Calculated properties

harmonic transition-state theory on rev-vdW-DF2 predicts that the Rh(acac)3* → Rh(acac)2* + acac* step on rhodium (211) bearing 1.1 adsorbed acetylacetonate per nm² (1.78 nm² cell, acac: acetylacetonate) (remark: this method missed its lab check on clean surfaces' barriers; any barrier to entering the layer is left out; DFT didn't follow the whole path; may be too fast, as any rise to the separated fragments isn't counted) has a log10 of the reaction probability per collision from the gas (300 °C, if the layer doesn't block it) of 0.0.

harmonic transition-state theory on rev-vdW-DF2 gives the reaction Ru(C6H6)(chd)* → Ru(C6H6)* + chd* on Ru(10-15) precovered with 5.9 NH per nm² (1.69 nm² cell, chd: 1,3-cyclohexadiene) (remark: this method missed its lab check on clean surfaces' barriers; the barrier may be far too high, as the path may not begin at the reactant's lowest pose; the layer rearranges into a higher form than its reference, and a lower one may exist; the search may have missed a lower arrangement of the layer; DFT didn't follow the whole path; may be too fast, as any rise to the separated fragments isn't counted) a log10 of the reaction probability per collision from the gas (300 °C, if the layer doesn't block it) of 0.0.

harmonic transition-state theory on optB88-vdW//rev-vdW-DF2 predicts that the decomposition of Ni(CH₂CHCH₂)₂* to Ni(CH₂CHCH₂)* + CH₂CHCH₂* on the (110) face of NiAl terminated by both aluminum and nickel and carrying 12.8 Al adatoms per square nanometer (A = 0.94 nm²) (remark: the same calculation in rev-vdW-DF2 missed its lab check on clean surfaces' barriers; the surface itself rearranges; may be too fast, as any rise to the separated fragments isn't counted) has a log10 of the reaction probability per collision from the gas (300 °C) of 0.0.

harmonic transition-state theory on RPBE//rev-vdW-DF2 gives the reaction MoO2(acac)2* → MoO2(acac)* + acac* on Mo(110) precovered with 9.1 NH per nm² (1.75 nm² cell, acac: acetylacetonate) (remark: the layer has a lower arrangement that the search missed; the barrier may be too high, as the path starts above the reactants' lowest state; the layer rearranges into a higher form than its reference, and a lower one may exist; any barrier to entering the layer is left out; only an estimate, as no saddle converged; may be too fast, as any rise to the separated fragments isn't counted) a log10 of the reaction probability per collision from the gas (300 °C, if the layer doesn't block it) of -20.3.